Calculated properties

Within r2SCAN meta-GGA, YTiIr2Ga [I-4m2] (remark: metallic, and in good metals electrons carry most of the heat) is found to have a ratio of bulk to shear moduli (K/G) of 5.94, a speed of longitudinal sound waves of 4.23 km s⁻¹, a transverse acoustic velocity of 1.57 km s⁻¹, an average speed of sound of 1.78 km s⁻¹, a Debye temperature TD of 201 K and a κL,min of 0.59 W/(m K).
Within r2SCAN meta-GGA, BaSr4Cu2N4 [P4/ncc] is found to have a shear modulus G of 25.9 GPa, a Young's modulus (Y) of 67.4 GPa, a Poisson's ratio of 0.30, a calculated density of 4.63 g/cm3, a bulk modulus −V(∂P/∂V) of 55.9 GPa and a universal anisotropy of 0.28.
UHI2 [R3m] was studied in r2SCAN+rVV10, where its ab-plane effective electron mass equals 1.1 m_e and its me* along c equals 1.7 m_e.
K2ZrV2O8 [P-3] was studied in r2SCAN meta-GGA, where its conduction-band effective mass equals 2.50 m_e.
FeGe2O4 [P4122] was studied in r2SCAN+U, where its absolute difference between majority- and minority-spin VBM energies equals 0.11 eV and its fully spin-polarised energy range at the bottom of the conduction band equals 0.22 eV.
LaOs4B4 [P4_2/n] was studied in r2SCAN meta-GGA, where its nearest-neighbour spacing d(B–B) equals 1.79 Å, its shortest Os–B distance equals 2.14 Å and its shortest La–B distance equals 2.94 Å.
Within r2SCAN meta-GGA, Ca2RhZn [Amm2] (remark: metallic, and in good metals electrons carry most of the heat) is found to have a ratio of bulk to shear moduli (K/G) of 1.88, a speed of longitudinal sound waves of 4.16 km s⁻¹, a transverse acoustic velocity of 2.32 km s⁻¹, an average speed of sound of 2.59 km s⁻¹, a Debye temperature TD of 267 K and a κL,min of 0.59 W/(m K).
Within r2SCAN+rVV10, K3Ce3MgS8 [R-3m] is found to have a shortest Mg–S distance of 2.69 Å, a shortest Ce–S distance of 2.75 Å and a shortest K–S distance of 3.16 Å.
Ga2Sn [P63/mmc] was studied in r2SCAN meta-GGA, where its plasma frequency ωp equals 9.46 eV, its root-mean-square Fermi velocity equals 13.0 ×10⁵ m/s, its ρ0λ product equals 7.45 ×10⁻¹⁶ Ω m², its smallest intraband plasma frequency equals 8.79 eV, its ħω_p (max) equals 9.78 eV and its resistivity × MFP along the best axis equals 7.07 ×10⁻¹⁶ Ω m².
RhGa6 [C2/c] was studied in r2SCAN meta-GGA, where its calculated band gap Eg equals 0.00 eV.
Within r2SCAN meta-GGA, Ba4Y2Cu6O13 (YBCO6.5) [Pmmm] is found to have a bulk modulus B of 108 GPa.
Within r2SCAN+rVV10, BaLaPd2Sb2 [P-3m1] is found to have a partial DOS of Ba 5d states at EF per eV and Ba atom of 0.13, a partial DOS of La 5d states at EF per eV and La atom of 0.27, a partial DOS of La 4f states at EF per eV and La atom of 0.045, a partial DOS of Pd 4d states at EF per eV and Pd atom of 0.20, a partial DOS of Sb 5s states at EF per eV and Sb atom of 0.010 and a partial DOS of Sb 5p states at EF per eV and Sb atom of 0.33.
Within r2SCAN meta-GGA, AgGaS2 (silver thiogallate) [Pna2_1] is found to have a normalized first moment of the occupied S 3p projected density of states about the VBM of -3.01 eV.
Within r2SCAN meta-GGA, ScPd9Sb2 [P4/mmm] is found to have an ε1 at 633 nm of 0.21 and an absorptive part ε2 of the complex permittivity for 633 nm light of 30.
Within r2SCAN meta-GGA, HfCoCu [Cmcm] is found to have a nearest-neighbour spacing d(Cu–Cu) of 2.46 Å, a shortest Co–Cu distance of 2.47 Å and a shortest Hf–Co distance of 2.62 Å.
Within r2SCAN meta-GGA, VNiGe [Pnma] is found to have a mean V Bader volume of 10.8 Å³, a mean Ni Bader volume of 12.7 Å³ and a mean Ge Bader volume of 16.0 Å³.
CsPt2Se3 [R-3m] was studied in r2SCAN+rVV10, where its ab-plane effective electron mass equals 0.34 m_e and its me* along c equals 0.82 m_e.
Within r2SCAN meta-GGA, CeMgZn2 [Fm-3m] is found to have a reflectance trough wavelength of 460 nm and a reflectivity at the dip wavelength of 44 %.
Within r2SCAN meta-GGA, Y3ScP4 [Cmmm] is found to have a 400–700 nm absorption cross section per volume of a sphere in water in the small-particle limit of 12 μm²/μm³ and a 700–1350 nm absorption cross section per volume of a sphere in water in the small-particle limit of 4.1 μm²/μm³.
Within r2SCAN+rVV10, Cs3PbCd2Cl9 [P-3m1] is found to have a per-atom electron population of the occupied Cs(5p) states of 6.0, a normalized first moment of the occupied Cs 5p projected density of states about the VBM of -6.92 eV, a per-atom electron population of the occupied Pb(6s) states of 1.9, a normalized first moment of the occupied Pb 6s projected density of states about the VBM of -6.00 eV, a per-atom electron population of the occupied Pb(6p) states of 1.3 and a per-atom electron population of the occupied Cd(4d) states of 10.
Within r2SCAN+U, NiTe4O12 [P1] is found to have an elastic constant C11 of 191 GPa, an elastic constant C12 of 90.5 GPa, an elastic constant C13 of 24.8 GPa, an elastic constant C22 of 220 GPa, an elastic constant C23 of 31.4 GPa and an elastic constant C33 of 261 GPa.
Hf2PdCu3Al2 [P-4m2] was studied in r2SCAN meta-GGA, where its interband contribution to ε2 at 3 eV equals 9.8 and its interband contribution to ε2 at 5 eV equals 11.
Na2HgF4 [I4_1/amd] was studied in r2SCAN meta-GGA, where its mean Na Bader volume equals 7.8 Å³, its mean Hg Bader volume equals 17.8 Å³ and its mean F Bader volume equals 15.1 Å³.
SrFeF5 [P2_1/c] was studied in r2SCAN+U, where its Néel point equals 21 K, its mean-field ordering temperature equals 138 K and its ΘCW equals -139 K.